Calculated properties

Ir3Ru3W2 (Pm, #6), neutral tungsten vacancy (VW) (site 1 of 2), calculated in a cell of 32 atoms / GGA-PBEsol / density of states N(E) averaged over approximately E_F ± 0.4 eV: 0.779 states/eV per atom
Bi5Au3Sb (P31m, #157), neutral boron interstitial (B_i), calculated in a cell of 27 atoms / r2SCAN meta-GGA / density of states N(E) averaged over approximately E_F ± 0.4 eV: 0.448 states/eV per atom
CuWTi2 (P4/mmm, #123), neutral oxygen interstitial (O_i), calculated in a cell of 32 atoms / r2SCAN meta-GGA / density of states N(E) averaged over approximately E_F ± 0.4 eV: 0.865 states/eV per atom
Sc3Ru2IrAl3 (P-62m), neutral Ru vacancy, 27-atom cell / HSE06 hybrid DFT / density of states N(E) averaged over approximately E_F ± 0.4 eV: 0.505 states/eV per atom
IrRu2Ti4 (P-1, #2) / GGA-PBEsol / density of states N(E) averaged over approximately E_F ± 0.4 eV: 0.617 states/eV per atom / mixing enthalpy with respect to R-3 Ti4Ir3 and R-3 Ti4Ru3: -37.01 meV atom⁻¹
ZrAl8B18 (R-3m), far pair / optB88-vdW / density of states N(E) averaged over approximately E_F ± 0.4 eV: 0.133 states/eV per atom
ScAsTe (P4/nmm, #129), neutral interstitial scandium (Sc_i), calculated in a cell of 24 atoms / GGA-PBEsol / density of states N(E) averaged over approximately E_F ± 0.4 eV: 0.195 states/eV per atom
Si3C2Ge (P2, #3), substitutional tin on the germanium site (SnGe), substitution level 1/4 / DFT-LDA / density of states N(E) averaged over approximately E_F ± 0.4 eV: 0.112 states/eV per atom